Ga4PbSn3 in I-42m, no. 121 (at a pressure of 1.5 GPa) was studied in PBEsol, where its lattice constant a equals 7.694 Å, its lattice constant c equals 6.106 Å, its density equals 7.737 g/cm³, its mean distance to the nearest neighbour equals 2.805 Å, its shortest distance from Sn to its first shell of neighbours equals 2.782 Å and its longest distance from Sn to its first shell of neighbours equals 3.053 Å. LaZnPO in P4/nmm (-1% biaxial strain in the (100) plane) was studied in PET-OMAD-S (machine-learned potential), where its volume equals 17.2 Å³/atom. Within PBE, BiCu6In in Pmm2, no. 25 (under biaxial strain of -1.5% in the (001) plane) is found to have a lattice constant a of 4.199 Å, a lattice constant b of 5.592 Å, a lattice constant c of 5.265 Å, a density of 9.469 g/cm³, a mean distance to the nearest neighbour of 2.601 Å and a shortest distance from Cu to its first shell of neighbours of 2.503 Å. Within PBE+D3(BJ), MoReS2Se2 in P3m1 is found to have a formation energy of -0.55 eV/atom. Within PBE, C3TaVW in Imm2, no. 44 is found to have a density of 12.12 g/cm³, a mean distance to the nearest neighbour of 2.149 Å, a lattice constant a of 3.079 Å, a lattice constant b of 4.358 Å, a lattice constant c of 9.226 Å and a mean distance from the V site to its 6 nearest neighbours of 2.154 Å. Within PBEsol, Ir2NbTa in P4/mmm, no. 123 (under biaxial strain of -1.6% in the (001) plane) is found to have a volume of 15.3 Å³/atom. Within PBEsol, Ba3O7OsZr in I4mm, no. 107 is found to have a magnetic moment of 0.02 μB/atom. Within SCAN, bcc iron is found to have a density of states at the Fermi level of 0.937 states/eV per atom, a mean Fermi velocity of 3.894 10⁵ m/s, a spin polarisation near the Fermi level of -49.29 % and a largest spin moment on one atom of 2.529 μB. In the lab, it shows an ordered moment of 2.2 μB (bcc, for Fe, 0 K, neutron diffraction). Within PBE, AlBi2Ga in P-4m2, no. 115 (uniaxial strain ε = +1% along [001]) is found to have a lowest optical phonon at the zone centre (negative if imaginary) of 35.17 cm⁻¹. Within PBEsol, GdPd3 in Pm-3m, no. 221 ((110) plane strained biaxially by +1.6%, remaining dimensions unchanged) is found to have a mean Fermi velocity of 4.725 10⁵ m/s, a largest spin moment on one atom of 6.807 μB, an energy relative to the unstrained cell of 8.175 meV/atom and a mean in-plane stress, positive in tension of 4.849 GPa. Within rSCAN, CsRbGeI6 in F-43m is found to have a calculated band gap of 0.00 eV. Hf3ZrO8 in P-42m (-1.2% biaxial strain in the (001) plane) was studied in PBEsol, where its energy relative to the unstrained cell equals 6.403 meV/atom and its mean in-plane stress, positive in tension equals -7.564 GPa.